DFT results

LAK on r2SCAN geometries run on In-Ga-Zn oxide (amorphous, 10:1:1 metal atomic ratio), Zn atom (neighbours O at 2.09, 2.11, 2.13, 2.17 and 2.40 Å; H at 1.78 Å; nearest metal Zn at 2.78 Å; 1.78 Å from the defect) at interstitial H (charge -1; as H on metal; nearest metals Zn at 1.8 Å, In at 1.9 Å, In at 2.9 Å, In at 3.3 Å and In at 3.4 Å) (remark: such values missed their lab check; a learned potential made the glass; the structure isn't a minimum in HSE06; usually not the lowest form at this charge; the sign means little, as η is near 1) finished: QCC C_Q for Zn-67 = 9.3 MHz, EFG asymmetry parameter η = 0.89
optB88-vdW//rev-vdW-DF2 run on the reaction Si3H8* → SiH3SiH2SiH2* + H* on Si-terminated tetragonal MoSi2(112) precovered with 4.0 N(CH3)2 per nm², 1.24 nm² cell (remark: not checked against measurements) finished: reaction energy with each species adsorbed separately = -0.44 eV
DFT-r2SCAN run on TiB2 (P6/mmm, no. 191), Zn diffusing by the vacancy mechanism, substitutional on the Ti site, paired with V_Ti finished: Q_Bader(Zn), lowest-energy state = 0.91 e, Zn magnetic moment in the lowest-energy configuration = 0 μB, defect-induced volume change upon relaxation, lowest-energy state = -0.5 Å^3, shortest Zn–B interatomic distance in the most stable configuration = 2.33 Å, shortest Zn–Ti interatomic distance in the most stable configuration = 3.01 Å
DFT-HSE06 run on anatase TiO2 (I41/amd), Y on Ti's site next to interstitial H, charge +1, spin 1/2, about Cs symmetry, nucleus: O with 3 Ti at 1.92 to 2.00 Å, 2.67 Å from the atom with the most spin, mean of 2 alike (remark: a lower, rearranged state exists) finished: Fermi contact hyperfine coupling a_iso of ¹⁷O = -9.73 MHz, anisotropic part b of the ¹⁷O hyperfine interaction (A∥ = a_iso + 2b) = -6.29 MHz, spin-up minus spin-down electron count in the atom's Voronoi cell = 0.035 electrons, spin-up minus spin-down s occupation in the atom's PAW sphere = 0.001 electrons, spin-up minus spin-down p occupation in the atom's PAW sphere = 0.032 electrons
DFT-PBEsol run on OH-terminated amorphous InGaZnO4 (6.9 OH nm⁻²), band of the rock of SiH2 bonded to two O (mixed with the bend of OH bonded to Ga and Si; one mode per cell) at the reacting site after the step O-SiH2(NHtBu)* + H2O → O-SiH2(OH)* + tBuNH2 (earlier: SiH2(NHtBu)2 binds at O-H and loses NHtBu as tBuNH2), supercell cross-section 1.2 nm² (remark: not checked against measurements; one small patch, and a learned potential made the glass; the product may have lower forms) finished: integrated IR absorption intensity per cell, polarised along the surface normal = 18 km/mol
DFT-PBEsol run on amorphous Ta48Ti12N40, melt-quenched (remark: one sample is partly crystalline; a learned potential made the glass) finished: volumetric mass density = 12.5 g/cc
rev-vdW-DF2 run on cyclo[C(CH3)CH2CH2CHCH] surface species on iridium (100) (remark: this method missed its lab check) finished: formation energy ΔEf with respect to gaseous CH4 and H2 = 3.61 eV
optB88-vdW//rev-vdW-DF2 run on dissociation of adsorbed Mo((CH3)3CN)2Cl2 into Mo((CH3)3CN)2Cl* plus Cl* on molybdenum ((110) facet) preloaded with 11.4 Si per square nanometre, cell cross-section 1.75 nm^2 (remark: the same calculation in rev-vdW-DF2 missed its lab check on clean surfaces' barriers; the surface itself rearranges; an adsorbed state may be short-lived) finished: activation energy from the adsorbed reactant = 0.28 eV
PBE0-D3(BJ) on r2SCAN+rVV10 geometries run on non-crystalline GeSe2, reaction Se-Se + HCl → Se-Cl + H-Se of one molecule with one Se-Se bond, at one 2.34 Å bond picked for a low transition state and for a low product, with the attacked Se bonded to 1 Se and 1 Ge, and the leaving Se to 1 Se and 1 Ge at an angle of 101° to the bond (remark: not checked against measurements; a learned potential made the glass; counted from a lower form of the glass) finished: reactant complex energy with respect to the isolated molecule and the empty glass = -0.46 eV
r2SCAN+rVV10 on rev-vdW-DF2 geometries run on Cu(100) (clean surface), ordered monolayer of the sulfonic acid C6H6O3S (R-SO3H → RSO3* + ½ H2, R = phenyl), molecules packed at 4.51 per nm², 2 to a cell (remark: this kind of calculation missed its lab check; such changes were mostly too negative) finished: work function shift ΔΦ on coating = -2.04 eV
DFT-HSE06 run on SiO2 on biaxially strained Si0.75Ge0.25(110) (in-plane lattice constant of Si), Si dangling bond (backed by three Si, a centre of the Pb family) near the interface, 0.7 Å into the Si0.75Ge0.25 from interface 2, total charge 0, reaction: Si-H + H′2 → Si-H′ + HH′ (remark: one path at one site in one model; this method missed its lab check) finished: forward activation energy = 2.43 eV, reverse barrier = 2.43 eV, energy of reaction (final minus initial state) = 0.00 eV
r2SCAN ΔSCF on HSE06 geometries run on amorphous HfO2 on amorphous Al2O3, O atom (bonded to 3 Al at 1.80 to 1.82 Å; 2.4 Å from the defect's centre; 3.9 Å into the amorphous Al2O3 from the other interface) at an O vacancy (charge 0; 5.1 Å into the amorphous Al2O3 from the interface) in a stack (remark: atoms' shifts narrowly missed their lab check; one small model of the interface) finished: defect-induced shift in the O 1s binding energy of the same atom = 0.10 eV